First-principles data

Calculations on silver incorporated on the tungsten sublattice (Ag$_\text{W}$) in monoclinic WAlO$_{4}$ in C2/m (1 in every 8 substituted) with DFT-PBEsol yield a net magnetic moment of the simulation cell (spin only) of 1 Bohr magnetons and a maximum atom-resolved spin moment of 0.433 Bohr magnetons.